Simulation summary

- tetragonal Rb₂KAsO₄ (I-42m, tetragonal): DFT-r2SCAN Rb 4p orbital occupancy per atom 5.9, occupied Rb 4p band center relative to the valence band maximum -9.34 eV, K 3p orbital occupancy per atom 6.0, occupied K 3p band center relative to the valence band maximum -12.70 eV, As 4s orbital occupancy per atom 0.5, occupied As 4s band center relative to the valence band maximum -7.09 eV
- tetragonal Ti₅Ni₄Ru (P4/mmm, tetragonal): DFT-r2SCAN Ti 3d orbital occupancy per atom 2.9, centre of gravity of the occupied Ti 3d states with respect to the Fermi energy -2.42 eV, Ni 3d orbital occupancy per atom 8.8, centre of gravity of the occupied Ni 3d states with respect to the Fermi energy -2.54 eV, Ru 4d orbital occupancy per atom 7.4, centre of gravity of the occupied Ru 4d states with respect to the Fermi energy -3.21 eV
- orthorhombic ErMn₂ (Cmcm, orthorhombic): DFT-r2SCAN Er 5d orbital occupancy per atom 2.4, centre of gravity of the occupied Er 5d states with respect to the Fermi energy -1.71 eV, Mn 3d orbital occupancy per atom 5.5, centre of gravity of the occupied Mn 3d states with respect to the Fermi energy -3.23 eV
- Mo2Rh9Pd (P4/mmm): DFT-r2SCAN Mo 4d orbital occupancy per atom 5.0, centre of gravity of the occupied Mo 4d states with respect to the Fermi energy -3.40 eV, Rh 4d orbital occupancy per atom 8.1, centre of gravity of the occupied Rh 4d states with respect to the Fermi energy -3.10 eV, Pd 4d orbital occupancy per atom 9.2, centre of gravity of the occupied Pd 4d states with respect to the Fermi energy -3.07 eV